First-principles data

Calculations on Na3GdCl6 (R-3) with DFT (r2SCAN) (remark: the magnetic order is undecided) yield a largest atom-resolved magnetic moment of 6.95 μB, a magnetisation μ<sub>0M</sub> of 0.30 T and a FM stabilisation energy against the most favourable competing order of 0.0 meV per magnetic atom.
With DFT (r2SCAN), we obtain for orthorhombic MoPbF<sub>5</sub> (Amm2, no. 38) a theoretical minimum direct band gap of 2.57 eV.
With r²SCAN+rVV10, we obtain for Rb5K2Te3 (Cmcm) a total magnetic moment per atom of 0.00 μB per atom.
With DFT (r2SCAN), we obtain for rhombohedral MoCrF<sub>6</sub> (R-3, no. 148) a theoretical bandgap of 1.61 eV.
With DFT (PBE), we obtain for monoclinic CrFeLi<sub>2</sub>O<sub>4</sub> (P2/c, no. 13) a largest atom-resolved magnetic moment of 3.62 μB, a magnetisation μ<sub>0M</sub> of 0.00 T and a FM stabilisation energy against the most favourable competing order of -141 meV per magnetic atom.
With DFT (r2SCAN), we obtain for tetragonal beryllium molybdate (BeMoO<sub>4</sub>) (I-4, no. 82) a volume per atom of 19.2 Å³ per atom.
With DFT (r2SCAN), we obtain for CaSiF6 (R-3) a volume per atom of 13.5 Å³ per atom.
With DFT (r2SCAN), we obtain for Pr4MgMn3O12 (P-1) a volume per atom of 11.7 Å³ per atom.
Calculations on orthorhombic TlLiO<sub>2</sub> (Pmc2<sub>1</sub>, no. 26) with DFT (r2SCAN) yield a volume per atom of 13.5 Å³ per atom.
With DFT (r2SCAN), we obtain for tetragonal AlZnPt<sub>4</sub>Li<sub>2</sub> (P4/mmm, no. 123) an incompressibility of 157 GPa.
Calculations on trigonal CuCaLiF<sub>6</sub> (P-31c, no. 163) with DFT (r2SCAN) yield a formation energy per atom of -2.89 eV atom⁻¹.
With DFT (r2SCAN), we obtain for cubic CdSr<sub>3</sub>O<sub>4</sub> (Pm-3m, no. 221) a total magnetic moment per atom of 0.00 μB per atom.